DFT results

Compound & Symmetry & Functional & Mixing enthalpy with respect to P31m Hf$_{3}$S$_{4}$Se$_{2}$ and P31m Zr$_{3}$S$_{4}$Se$_{2}$ [meV per atom] \\
\hline
Hf$_{2}$ZrS$_{4}$Se$_{2}$ & Cm, #8 & vdW-DF3-opt1 & 0.403 \\